At the r²SCAN level, VH2BO5 [Cc] shows a formation energy per atom of -1.99 eV atom⁻¹. At the Boltzmann equation in PET-MAD (on a structure that the potential relaxed and DFT didn't) level, rhombohedral LuTaN2 [R3m] (temperature: 300) shows a directionally averaged lattice contribution to the thermal conductivity at room temperature (MLFF + BTE) of 73.60 W/(m·K), a lattice thermal conductivity along the most conductive direction at room temperature from the Boltzmann transport equation with a machine-learned potential of 88.00 W/(m·K), a lattice thermal conductivity along the least conductive direction at room temperature (BTE, machine-learned potential) of 44.6 W/(m·K), a ratio of κL along the most conductive direction to that along the least conductive at room temperature (Boltzmann transport, ML interatomic potential) of 1.98, a κL,avg (300 K, isotopically pure, BTE, MLIP) of 73.60 W/(m·K) and an average phonon linewidth-to-frequency ratio at room temperature from the Boltzmann transport equation with a machine-learned interatomic potential of 0.3 %. According to r²SCAN, orthorhombic K5Na5Ga2O8 [Pmc21] (temperature: 300) has a phonon thermal conductivity κph in the direction where it is highest, from the Boltzmann equation with r2SCAN at room temperature of 1.05 W/(m·K), a r2SCAN-BTE orientationally averaged lattice thermal conductivity at room temperature in the isotopically pure limit of 0.95 W/(m·K), a four-phonon (4ph) share of scattering among the phonons responsible for heat transport at room temperature from the Peierls–Boltzmann equation in r2SCAN of 17 % and a mean free path above which phonons carry half of the heat at room temperature (Boltzmann transport, r²SCAN) of 2.0 nm. According to r2SCAN, from the Fermi surface, W3NiB3 [Cmcm] has an average plasma frequency ωp of 4.20 eV.